[DD-PBE0 + transition-state theory with r²SCAN prefactors] O-site vacancy in 5:1 In:Y amorphous oxide (cation atomic ratio), mean over sites (remark: a learned potential made the glass; not checked against measurements; only 6 of 12 sites gave a value; in r2SCAN it would probably ionise first at most sites; a larger cell would probably lower r2SCAN's barrier at most sites): order of magnitude (log10) of the per-second rate of the vacancy's lowest-barrier move at 100 °C, charge state 0 = -4.0, order of magnitude (log10) of the per-second rate of the vacancy's lowest-barrier move at 250 °C, charge state 0 = 0.9, order of magnitude (log10) of the per-second rate of the vacancy's lowest-barrier move at 400 °C, charge state 0 = 3.7
[LAK on r²SCAN geometries] amorphous In-Ga oxide (In:Ga = 1:5), O atom (bonded to 4 Ga; 2.75 Å from the defect) at an O vacancy holding one H (charge +1; as H on metal; the missing O was bonded to 1 In and 2 Ga; nearest metals Ga at 1.6 Å, In at 2.3 Å, Ga at 2.7 Å, Ga at 2.9 Å and Ga at 3.2 Å) (remark: such values missed their lab check; a learned potential made the glass; includes a lasting rearrangement of the glass): NQCC C_Q for ¹⁷O = -3.07 MHz
[PBE0-D3(BJ) on r²SCAN+rVV10 geometries] hydrogenated amorphous silicon carbide (SiC:H) with 42% H (modelled as Si40C44H60), reaction Si-Si + HBr → Si-Br + H-Si of one molecule with one Si-Si bond, at one 2.39 Å bond picked for a low transition state, for a low product and as typical, with the attacked Si bonded to 2 C and 2 Si, and the leaving Si to 1 H, 2 C and 1 Si at angles of 98°, 116° and 116° to the bond (remark: not checked against measurements; the glass is a bond-switching model): encounter complex energy relative to the infinitely separated molecule and glass = 0.21 eV
[rev-vdW-DF2] CH2OH adsorbed on Ru(10-15) precovered with 0.6 cymene per nm², 1.69 nm² cell, cymene: p-cymene (remark: this method missed its lab check on clean surfaces; the search may have missed a lower arrangement of the layer; the clean surface's cell may differ in width): ΔΔE_ads vs. clean surface (positive = weaker binding) = 0.00 eV
[PBEsol on HSE06 geometries] amorphous SiO2 film on amorphous InGaZnO4, O vacancy with added H and F (charge +2; 2.9 Å into the amorphous InGaZnO4 from the interface; nearest its centre are Zn at 0.9 Å, F at 1.5 Å and O at 1.7 Å) in a stack (remark: atoms' shifts narrowly missed their lab check; one small model of the interface; includes a wider rearrangement of the stack): defect-induced In 3d BE shift in the initial-state approximation (one atom, 3.1 Å from the defect center) = 0.48 eV, defect-induced Ga 2p BE shift in the initial-state approximation (one atom, 3.3 Å from the defect center) = 0.72 eV, defect-induced O 1s BE shift in the initial-state approximation (one atom, 3.3 Å from the defect center) = 0.60 eV, defect-induced Si 2p BE shift in the initial-state approximation (one atom, 3.3 Å from the defect center) = 0.12 eV, defect-induced Zn 2p BE shift in the initial-state approximation (one atom, 3.4 Å from the defect center) = 0.60 eV, defect-induced O 1s BE shift in the initial-state approximation (one atom, 3.6 Å from the defect center) = 0.48 eV
[r²SCAN-D4//ωB97X-D3(BJ)] the gas-phase abstraction Nb(N(CH3)2)5 + CH3 → Nb(CH3NCH2)(N(CH3)2)4 + CH4 (remark: the same calculation in ωB97M-V missed its lab check on activation energies): activation enthalpy at 298 K relative to the separated reactants on the doublet surface = 12.4 kJ/mol
[DD-r²SCAN] β-Si3N4 [P6_3/m], vacancy–C complex (V_Si–C_Si), in its lowest form at each charge (remark: the spin is unsure; not checked against measurements): Ω_rel at q = 0 = -1.6 Å^3
[HSE06 ΔSCF on r²SCAN geometries] cubic Y2O3 [Ia-3], Ca–Al complex (Ca_Y–Al_Y), charge -1, on the Y site with 6 O at 2.25 to 2.33 Å, atom: Ca with 6 O at 2.28 to 2.57 Å, part of the defect (remark: such values missed their lab check, which had only other elements): Ca 2p BE shift referenced to the calcium-on-yttrium defect with charge -1 = 0.25 eV